Simulation summary

Sc5Zr2S8 [I4/mmm]
functional: r²SCAN+rVV10
average voltage vs. Li down to 0.05 V: 0.25 V
Li storage capacity down to 0.05 V: 646 mAh/g
ΔV/V (Li half-cell, discharged to 0.05 V): 92 %

YCuZrS4 [Imma]
functional: r2SCAN
average voltage vs. Li down to 0.05 V: 0.97 V
Li storage capacity down to 0.05 V: 504 mAh/g
ΔV/V (Li half-cell, discharged to 0.05 V): 53 %

MnScTiS4 [Imma]
functional: r2SCAN
average voltage vs. Li down to 0.05 V: 0.81 V
Li storage capacity down to 0.05 V: 777 mAh/g
ΔV/V (Li half-cell, discharged to 0.05 V): 66 %

YCuS2 [P21/c]
functional: r2SCAN
average voltage vs. Li down to 0.05 V: 0.78 V
Li storage capacity down to 0.05 V: 495 mAh/g
ΔV/V (Li half-cell, discharged to 0.05 V): 81 %